DFT results

We ran r2SCAN+rVV10 on the band of the Si-H stretch of SiH bonded to three Si (3 modes per cell) at the reacting site before the step SiH2Cl* → SiH* + HCl(g) (at two bonded surface atoms (Si-SiH2Cl and Si-H)) on Si(110) slab with H atoms on the remaining surface sites (computational cell 1.3 nm² in area) and found that its mean length of the stretching bonds is 1.493 Å and its Cartesian force constant between the bond's two atoms (along the bond) is 15.9 eV/Å².

When the band of the O-H stretch of hydrogen-bonded OH bonded to Si (the lower in wavenumber of 2 such; one mode per cell) at the reacting site after the step O-SiHCl2* + H2O → O-SiHCl(OH)* + HCl (earlier: SiHCl3 binds at O-H and loses Cl as HCl) on amorphous SiO2 surface with 4.1 OH groups per nm² (computational cell 1.5 nm² in area) is calculated with PBEsol (remark: one small patch, and a learned potential made the glass; the product may have lower forms), the mean length of the stretching bonds is 1.020 Å.